Simulation summary

Q: What does TASK on r2SCAN geometries give for diamond:N (Fd-3m host, 0.781% N occupancy of the C sites, 1.4×10²¹ dopants per cm³) (periodic array of neutral dopants, at the undoped r2SCAN lattice, site symmetry 3m, no spin-orbit coupling) (remark: not checked against measurements)?
A: The energy of the lowest minority-spin VBM-derived level relative to the undoped VBM is -0.046 eV, the minority-spin spectral weight of the lowest VBM sublevel is 66 %, the shift due to doping of the second-lowest minority-spin level arising from the splitting of the valence band maximum (VBM) is 0.092 eV and the minority-spin spectral weight of the second-lowest level of the split valence band edge is 31 %.